DFT results

| Compound | Symmetry | Functional | Remark | Formation energy [eV per atom] |
|---|---|---|---|---|
| Hg2SiS4 | I-4 | WC | doubtful: it includes the strain energy of another functional's geometry | -0.41 |
| Mo3CuAl2 | P2/m | PET-OMat-S (machine-learned potential) | - | -0.01 |
| tetragonal Li2RaPbSe4 | I-42m | DFT-HSE06 | - | -1.17 |
| triclinic Na4H4TeS3 | P1 | DFT-PBEsol | - | -0.49 |
| rhombohedral In2Al2PSb3 | R3m | DFT-HSE06 | doubtful: it includes the strain energy of another functional's geometry | -0.25 |
| cubic Zr6PtAg | Pm-3 | MACE-MPA-0 (machine-learned potential) | - | -0.28 |
| monoclinic Mg2TaN3 | C2/m | DFT-PBEsol | - | -1.21 |
| trigonal ZrMoS3Te | P3m1 | DFT-HSE06 | doubtful: it includes the strain energy of another functional's geometry | -0.82 |